{"formula": "RuPtCu₂Al₈", "sg": "C2", "case": "(001)-plane biaxial strain: +1%, cell clamped out of plane", "xc": "PBE", "theoretical band gap [eV]": 0.0}